Simulation summary

crystal & system & theory & remark & ¹⁷O quadrupole coupling constant (C_Q) [MHz] \\
\hline
amorphous indium zinc oxide with an atomic In:Zn ratio of 1:1 & O atom (bonded to 1 In and 3 Zn at 1.98 to 2.16 Å), defect-free quenched configuration #3 & HSE06 on r²SCAN geometries & such values missed their lab check; a learned potential made the glass; the sign means little, as η is near 1 & -2.34 \\
amorphous oxide with a metal composition of In:Ga:Zn = 1:1:2 & O atom (bonded to 2 Ga and 1 Zn; 2.85 Å from the defect) at interstitial H (charge -1; as a hydroxyl; nearest metals Zn at 2.5 Å, Zn at 2.5 Å, Zn at 2.6 Å, Ga at 2.7 Å and In at 2.8 Å) & LAK on r²SCAN geometries & such values missed their lab check; a learned potential made the glass; metals trap two of the electrons, and in HSE06 such forms are almost never as stable as charge +1; includes a lasting rearrangement of the glass & 5.56 \\
amorphous gallium zinc oxide with an atomic Ga:Zn ratio of 1:1 & O atom (bonded to 1 Ga and 2 Zn; 1.91 Å from the defect) at interstitial H (charge -1; as a hydroxyl; nearest metals Ga at 2.5 Å, Ga at 2.5 Å, Zn at 2.5 Å, Zn at 2.6 Å and Zn at 2.8 Å) & LAK on r²SCAN geometries & such values missed their lab check; a learned potential made the glass; metals trap two of the electrons, and in HSE06 such forms are almost never as stable as charge +1 & 4.00 \\
amorphous oxide with a metal composition of In:Ga:Zn = 5:1:6 & O atom (bonded to 2 In and 1 Zn; 3.88 Å from the defect) at interstitial H (charge -1; as a hydroxyl; nearest metals Zn at 2.3 Å, Zn at 2.3 Å, Zn at 2.5 Å, In at 2.6 Å and Ga at 2.7 Å) & LAK on r²SCAN geometries & such values missed their lab check; a learned potential made the glass; it may ionize in a larger cell; metals trap two of the electrons, and in HSE06 such forms are almost never as stable as charge +1; includes a lasting rearrangement of the glass & 3.67 \\